## Fe3O2F4 (space group P42/mnm)
r2SCAN+U results
rigidity modulus: 58 GPa
E: 153 GPa